When Mg2RuGa6 (P-3m1, #164) is calculated with r2SCAN, the width of the photon-energy range with hyperbolic dispersion is 0.00 eV and the mean interband ε″ (800–2500 nm) is 51. When Mg4GaSn (C2/m, #12) is calculated with r2SCAN, the width of the photon-energy range with hyperbolic dispersion is 0.00 eV and the mean interband ε″ (800–2500 nm) is 47. When La2Rh3Cu7 (P2/m, #10) is calculated with r2SCAN, the width of the photon-energy range with hyperbolic dispersion is 0.00 eV and the mean interband ε″ (800–2500 nm) is 38. We ran r2SCAN on Sc3PtGa2 (P4/mmm, #123) and found that its width of the photon-energy range with hyperbolic dispersion is 0.00 eV and its mean interband ε″ (800–2500 nm) is 38. When YNi4CuSn2 (R-3m) is calculated with r2SCAN, the width of the photon-energy range with hyperbolic dispersion is 0.00 eV and the mean interband ε″ (800–2500 nm) is 36. We ran r2SCAN on YAgAu2 (Pmmn, #59) and found that its width of the photon-energy range with hyperbolic dispersion is 0.00 eV and its mean interband ε″ (800–2500 nm) is 41. We ran r2SCAN on Ca6AgAl (I4/mmm, #139) and found that its width of the photon-energy range with hyperbolic dispersion is 0.00 eV and its mean interband ε″ (800–2500 nm) is 27. When Mg2PtZn (I-4m2) is calculated with r2SCAN, the width of the photon-energy range with hyperbolic dispersion is 0.00 eV and the mean interband ε″ (800–2500 nm) is 18.